## Mg2ZnO3 (P-3m1), +2% biaxial strain in the (0001) plane, other dimensions held
BLYP results
electron effective mass m*: 0.32 mₑ

## B20 CoSi (P213), P = 2 GPa
DFT (PBEsol) results
computed bandgap energy: 0.00 eV

## BaPbTiSnO6 (Imm2)
SevenNet-l3i5 (machine-learned potential) results
volume per atom: 15.4 Å³ per atom

## rhombohedral F4NaY (R-3m)
DFT (PBE) results
electron effective mass m*: 0.57 mₑ

## PbSiCSn (Pmm2)
vdW-DF-cx results
DOS near E_F (about ±0.2 eV): 0.286 states/eV per atom
average v_F: 8.693 10⁵ m/s

## Na4MoWO8 (F-43m), +2.4% uniaxial strain along [110]
r2SCAN meta-GGA results
remark: doubtful
electron effective mass m*: 7.98 mₑ

## beta-Fe2O5P
LAK results
computed bandgap energy: 0.00 eV

## trigonal C3MoNbW (P3m1)
DFT (PBE) results
DOS near E_F (about ±0.4 eV): 0.379 states/eV per atom

## C49-Si2Ti, +1.5% [100]/[010] shear strain
DFT-LDA results
mean nearest-neighbour (NN) spacing: 2.469 Å
distance from silicon to the closest atom in its first coordination shell: 2.378 Å
distance from silicon to the furthest atom in its first coordination sphere: 3.088 Å

## Hf2TiSiO8 (I-4m2)
DFT (PBEsol) results
E_form: -3.31 eV per atom

## NaRhO2 (R-3m)
WC results
average v_F: 1.519 10⁵ m/s

## Zr2SeTe3 (P3m1), -2.4% uniaxial strain along [1-100]
rVV10 results
length of lattice vector a: 3.851 Å
c: 27.60 Å
density: 5.937 g/cm3
mean nearest-neighbour (NN) spacing: 2.868 Å
distance from zirconium to the closest atom in its first coordination shell: 2.726 Å
distance from zirconium to the furthest atom in its first coordination sphere: 2.989 Å